Simulation summary

Formula, Space group, System, Functional, Remark, Result, measured
trigonal Se, P3221, -, rev-vdW-DF2, -, hole mass (harmonic mean over directions) 0.216 m_e, "hole mass = 1.4 m_e (trigonal, density-of-states)"
trigonal BAs, P3m1, "2D form, layer count 1", GLLB-SC, doubtful, hole mass (harmonic mean over directions) 0.186 m_e, -
2H-PbI2, P-3m1, "2D form, 3-layer-thick film", PBE+D3(BJ), -, hole mass (harmonic mean over directions) 6.000 m_e, -
triclinic Ge2HfSiN4O2, P1, -, DFT (PBE), doubtful, hole mass (harmonic mean over directions) 4.371 m_e, -
monoclinic SnGeSi8C10, Pm, -, GFN1-xTB (tight binding), -, hole mass (harmonic mean over directions) 1.041 m_e; shear modulus (Hill average) 125.2 GPa; Young's modulus (Hill average) 309.9 GPa; highest zone-centre vibration of the computed cell 816.7 cm⁻¹; energy of mixing from SnSi4C5 and GeSi4C5 in the R3m structure -6.333 meV/atom, -
trigonal SnScGeSbSeS4, P3m1, -, rVV10, -, hole mass (harmonic mean over directions) 0.748 m_e; energy of mixing from ScSnGeSbSe5 and ScSnGeSbS5 in the P3m1 structure 25.87 meV/atom, -
monoclinic In3Se2S, Cm, "2D form, 2-layer-thick film", PBEsol+D3, -, hole mass (harmonic mean over directions) 5.411 m_e, -
HfSnSi2O8, Immm, -, DFT (PBEsol), -, hole mass (harmonic mean over directions) 1.522 m_e; shear modulus (Hill average) 130.9 GPa; Young's modulus (Hill average) 334.1 GPa; highest zone-centre vibration of the computed cell 861.6 cm⁻¹; Poisson's ratio (Hill average) 0.276; longitudinal speed of sound in a polycrystal 7.986 km/s, -
wulfenite (MoPbO4), -, -, LAK, -, hole mass (harmonic mean over directions) 1.464 m_e, -
rhombohedral Sn3S5Se, R3, -, DFT (PBE), -, hole mass (harmonic mean over directions) 0.746 m_e, -
monoclinic Al3Ga2As2SbP2, Cm, -, DFT (LDA), -, hole mass (harmonic mean over directions) 0.329 m_e; energy of mixing from Ga2Al3As2Sb3 and Ga2Al3As2P3 in the Cm structure 19.13 meV/atom, -
orthorhombic SnTiSrBaO6, Pmmm, -, DFT (PBEsol), -, hole mass (harmonic mean over directions) 1.068 m_e, -
monoclinic TiZr2HfS4O4, C2, -, DFT (r2SCAN), -, hole mass (harmonic mean over directions) 0.352 m_e, -
HgSbSeS2, -, 2D form, GLLB-SC, -, hole mass (harmonic mean over directions) 0.574 m_e, -
monoclinic Hf3S5Se, Cm, -, optB88-vdW, -, hole mass (harmonic mean over directions) 0.431 m_e, -
trigonal Li4SeS3, P3m1, -, DFT (LDA), -, hole mass (harmonic mean over directions) 0.712 m_e; energy of mixing from LiS and LiSe in the P63/mmc structure 8.252 meV/atom, -